DFT results

When a Ga atom (bonded to 4 O; 3.46 Å from the defect) at an O vacancy holding one H (charge -1; as H on metal; the missing O was bonded to 2 In and 1 Ga; nearest metals Ga at 1.6 Å, In at 2.1 Å, In at 2.7 Å, Ga at 3.5 Å and Ga at 3.6 Å) in InGaZnO$_4$ quenched into the amorphous state at 270 K ps⁻¹ is calculated with r²SCAN (remark: such values missed their lab check; a learned potential made the glass; it may ionize in a larger cell; metals trap two of the electrons, and in HSE06 such forms are almost never as stable as charge +1), the C_Q (e²qQ/h) of ⁷¹Ga is 13.0 MHz and the EFG asymmetry parameter η is 0.24.